Computed values

Ru (P63/mmc), randomly placed As atoms on Ru sites, 12.0 per 100 lattice sites
functional: r2SCAN on PBEsol geometries
approximate Ru share of the projected DOS at the Fermi level: 98 %
approximate As share of the projected DOS at the Fermi level: 2 %